Computed values

## D024 Pt3Ti, iron substituting for titanium (site 2 of 2), 1 out of 8
PBEsol results
ΔE_sub: 2.73 eV

## Ga2O7Si2 in P21/c, no. 14, lead substituting for gallium, 1 out of 8
r2SCAN+rVV10 results
ΔE_sub: 3.60 eV

## Al4Ga3P7 in Imm2, no. 44, zinc substituting for aluminum (site 1 of 2), 1 out of 8
rMS-RPBEl results
remark: doubtful: it includes the strain energy of another functional's geometry
ΔE_sub: 1.84 eV

## AlB2-type NbB2 in P6/mmm, Rh substituting for Nb, 1 in 8
HSE06 results
remark: doubtful: it includes the strain energy of another functional's geometry
ΔE_sub: 2.64 eV

## Ga4GeSb2Te in I-42m, Al substituting for Ga, 1 in 16
HSE06 results
remark: doubtful: it includes the strain energy of another functional's geometry
ΔE_sub: -0.05 eV

## AlSc2Y in P4/mmm, no. 123, hafnium substituting for yttrium, 1 out of 8
PBEsol results
ΔE_sub: 0.04 eV

## AgIn5Te8 in P-42m, no. 111, iodine substituting for tellurium (next to 1 Ag and 2 In), 1 out of 16
HSE06 results
ΔE_sub: 0.58 eV

## Br6GaRb in P1, no. 1, sulfur substituting for bromine (site 3 of 6), 1 out of 18
PET-OMat-S (machine-learned potential) results
ΔE_sub: 2.31 eV